Calculations on BiSbBr₆ (space group C2) with PET-MAD-S 1.6+D3(BJ) (machine-learned potential) (remark: without LO-TO splitting) yield a highest zone-center phonon of 183 cm⁻¹.